rhombohedral Y3AlAs4 (R3m, #160) was studied in SevenNet-0 (machine-learned potential), where its K0 equals 52 GPa.
trigonal Ga7AlN4P4 (P3m1, #156) was studied in PET-OMat-S (machine-learned potential), where its K0 equals 101 GPa.